Calculated properties

MACE-MPA-0 (machine-learned potential) gives Ru4Ni3 in C2/m a formation energy of 0.10 eV/atom. DFT (PBEsol) gives Hf₄Ir₃RhCo₄Ga₄ in P-43m a formation energy of -0.66 eV/atom. DFT (PBEsol) predicts that Pd₈CuIn₂ in C2/m has a formation energy of -0.30 eV/atom. SevenNet-0 (machine-learned potential) gives LaYSc₂O₈ in Cm a formation energy of -2.83 eV/atom. r²SCAN+D3(BJ) predicts that a two-dimensional structure of BiInSb₂Se₆ in Cm (1 layer) has a formation energy of -0.35 eV/atom. DFT (r2SCAN) gives Ti₂TaGe₆ in C222 a formation energy of -0.34 eV/atom. DFT (r2SCAN) gives Cd3Zn2Te3Se2 in Cm a formation energy of -0.63 eV/atom. r²SCAN+SOC predicts that BaAgSi in P63/mmc has a formation energy of -0.34 eV/atom. DFT (r2SCAN) predicts that CdZn₃S₃Se in Cm has a formation energy of -0.91 eV/atom. MACE-MPA-0 (machine-learned potential) gives Hg₂MgO₃ in Cmc2₁ a formation energy of -1.15 eV/atom. PET-OMat-S (machine-learned potential) gives GdCuGe in P6₃/mmc a formation energy of -0.69 eV/atom. DFT (PBEsol) predicts that Al₆SbPAs₄ in Cm has a formation energy of -0.38 eV/atom. DFT (PBEsol) predicts that Pd₉Sn₂Pb in P-3m1 has a formation energy of -0.47 eV/atom. PET-OMat-S (machine-learned potential) predicts that V₂FeS₄ in Pm has a formation energy of -0.79 eV/atom. rVV10 gives InGaSTe in R3m a formation energy of -0.46 eV/atom. PET-MAD-S 1.6 (machine-learned potential) gives Ti₃Cu₂AgS₈ in R-3m a formation energy of -1.08 eV/atom. hybrid DFT (HSE06) gives Co₃NiO₈ in R-3m (remark: doubtful: it includes the strain energy of another functional's geometry) a formation energy of -0.80 eV/atom. r²SCAN+rVV10 predicts that Ge₂BiSb₃Se₈ in Pm has a formation energy of -0.26 eV/atom. mBEEF gives Bi₂Se₃ in P2₁/m (remark: doubtful: it includes the strain energy of another functional's geometry) a formation energy of -0.31 eV/atom. As measured, Bi2Se3 (R-3m) has a formation enthalpy of -140.2 kJ/mol (298 K). MS-B86bl predicts that Ta₅Rh in P4/mmm (remark: doubtful: it includes the strain energy of another functional's geometry) has a formation energy of -0.19 eV/atom. rVV10 gives Te4AsP3S2 in Cm a formation energy of 0.03 eV/atom. MACE-MPA-0 (machine-learned potential) gives Mg₂Hf₂Pt₃ in R-3m a formation energy of -0.93 eV/atom. r²SCAN+D3(BJ) gives SiGeS4 in P21 a formation energy of -0.65 eV/atom. DFT (r2SCAN) predicts that Sr2AlGeAs in P21/m has a formation energy of -0.85 eV/atom. MS2 gives SrCaPd₂O₆ in Amm2 a formation energy of -1.70 eV/atom. hybrid DFT (HSE06) gives a sheet of Mn2GeBr6 in C2/m (1 layer) (remark: doubtful: it includes the strain energy of another functional's geometry) a formation energy of -1.12 eV/atom. DFT-LDA gives Sc₃SiN in P4/mbm (remark: doubtful: it includes the strain energy of another functional's geometry) a formation energy of -1.35 eV/atom. MACE-MPA-0 (machine-learned potential) gives Co11Cu3 in P-6m2 a formation energy of 0.05 eV/atom. r²SCAN+D3(BJ) predicts that Ga₂PbBr₆ in R3 has a formation energy of -1.12 eV/atom. hybrid DFT (HSE06) predicts that SrMnTeO₆ in P312 has a formation energy of -1.83 eV/atom. hybrid DFT (HSE06) predicts that YGa₄ in Imma (remark: doubtful: it includes the strain energy of another functional's geometry) has a formation energy of -0.46 eV/atom. mBEEF gives ordered TlBr₀.₈I₀.₂ in C2/m (remark: doubtful: it includes the strain energy of another functional's geometry) a formation energy of -0.99 eV/atom.